Q: What does LDA give for the (010) facet of Ag₂ZnSnO₄ in C2/m (8.0 Å thick film) (remark: doubtful: it includes the strain energy of another functional's geometry)?
A: The surface formation energy is 1.2 J m-2.

Q: What does LDA give for the (100) facet of NbCrN in P4/nmm (6.0 Å thick film) (remark: doubtful: it includes the strain energy of another functional's geometry)?
A: The surface formation energy is 3.4 J m-2.

Task: estimate the WC result for the (101) surface of SrFe2As2 in I4/mmm (3.8 Å film) (remark: doubtful: it includes the strain energy of another functional's geometry).
Answer: surface formation energy 1.4 J m-2

Task: estimate the optB88-vdW result for the (010) facet of Zn₃S₂Se in Imm2 (5.8 Å thick film) (remark: doubtful: it includes the strain energy of another functional's geometry).
Answer: surface formation energy 0.7 J m-2

Task: estimate the WC result for the (010) surface of BiSbSeTe2 in Cm (8.5 Å film) (remark: doubtful: it includes the strain energy of another functional's geometry).
Answer: surface formation energy 0.5 J m-2

Q: What does GGA-PBE give for the (112̄0) facet of TiNbC₂ in R3̄m (9.3 Å thick film) (remark: doubtful: it includes the strain energy of another functional's geometry)?
A: The surface formation energy is 3.4 J m-2.

Q: What does LDA give for the (112̄0) facet of AlB2-type titanium diboride in P6/mmm (6.0 Å thick film) (remark: doubtful: it includes the strain energy of another functional's geometry)?
A: The surface formation energy is 4.7 J m-2.

Task: estimate the GGA-PBE result for the (100) surface of RhGe in Pnma (5.7 Å film) (remark: doubtful: it includes the strain energy of another functional's geometry).
Answer: surface formation energy 1.9 J m-2

Q: What does MACE-MPA-0 (machine-learned potential) give for the (112̄0) facet of Al₂NP in P3m1 (12.2 Å thick film)?
A: The surface formation energy is 0.5 J m-2.

Task: estimate the GGA-PBE result for the (110) facet of MoOS in F4̄3m (7.8 Å thick film).
Answer: surface formation energy -0.6 J m-2

Q: What does GGA-PBE give for the (010) facet of Ga₄Al₂Sb₃As₃ in Cm (6.3 Å thick film) (remark: doubtful: it includes the strain energy of another functional's geometry)?
A: The surface formation energy is 0.6 J m-2.

Task: estimate the GGA-PBE result for the (11-20) surface of TiMoN2 in P-6m2 (5.7 Å film) (remark: doubtful: it includes the strain energy of another functional's geometry).
Answer: surface formation energy 2.8 J m-2

Q: What does MACE-MPA-0+D3(BJ) (machine-learned potential) give for the (010) facet of HZO in Pmmn (7.1 Å thick film)?
A: The surface formation energy is 1.3 J m-2.

Q: What does r²SCAN give for the (001) facet of rock salt zirconium mononitride (6.8 Å thick film)?
A: The surface formation energy is 1.6 J m-2.

Task: estimate the r2SCAN+rVV10 result for the (111) surface of vacancy-ordered double perovskite K2PtBr6 in Fm-3m (12.2 Å film) (remark: doubtful: it includes the strain energy of another functional's geometry).
Answer: surface formation energy 0.1 J m-2

In the lab, NaBr (Fm-3m) shows a surface energy of 0.178 J/m² ((001) face, extrapolated to 0 K, cleavage or contact angle).
Task: estimate the GGA-PBE result for the (110) surface of rock-salt NaBr in Fm-3m (8.5 Å film).
Answer: surface formation energy 0.2 J m-2

Experimentally, Ti (P63/mmc) has a mean surface energy of 1.7 J/m².
Q: What does PET-OMat-S (machine-learned potential) give for the (101̄0) facet of α-titanium (7.6 Å thick film)?
A: The surface formation energy is 1.8 J m-2.

Q: What does PET-OMat-S (machine-learned potential) give for the (101) facet of Mo₂Co in I4/mcm (5.5 Å thick film)?
A: The surface formation energy is 2.9 J m-2.

Task: estimate the revPBE result for the (110) facet of RhPd in P4/mmm (11.5 Å thick film) (remark: doubtful: it includes the strain energy of another functional's geometry).
Answer: surface formation energy 1.7 J m-2

Q: What does PET-OMAD-S (machine-learned potential) give for the (100) facet of Ta₅Nb in P2/m (11.4 Å thick film)?
A: The surface formation energy is 2.7 J m-2.

Q: What does GGA-PBE give for the (010) facet of ZrTa₂C₃ in Pmmn (4.6 Å thick film)?
A: The surface formation energy is 1.7 J m-2.

Task: estimate the PET-MAD-S 1.6 (machine-learned potential) result for the (112̄0) facet of AuInSn in R3̄m (7.0 Å thick film).
Answer: surface formation energy 0.6 J m-2

Task: estimate the GGA-PBEsol result for the (112̄0) facet of GaAlBi₂ in P3m1 (8.9 Å thick film).
Answer: surface formation energy 0.4 J m-2

Q: What does SevenNet-l3i5 (machine-learned potential) give for the (100) facet of IrCo₄ in C2/m (7.3 Å thick film)?
A: The surface formation energy is 2.5 J m-2.